Computed values

Cu₂GeSSe₂ (#36); BEEF-vdW; strong-absorption onset (α = 10 μm⁻¹): 0.806 eV; R(589 nm): 29.06 %; index of refraction at 589 nm: 2.506; optical extinction coefficient at a wavelength of 589 nm: 1.356; index of refraction at 193 nm: 2.267; optical extinction coefficient at a wavelength of 193 nm: 1.916
Co4ZnGaN2 (P-6m2); r2SCAN meta-GGA; computed band gap E_g: 0.00 eV
OsAg₂CuO₄ (#10); DFT (PBEsol); computed band gap E_g: 0.00 eV
Ba₂CuO₂ClBr (#107), on the lattice of Sr2CuO2ClBr; GAM; density of electronic states g(E) within roughly 0.2 eV on either side of the Fermi level: 0.128 states/eV per atom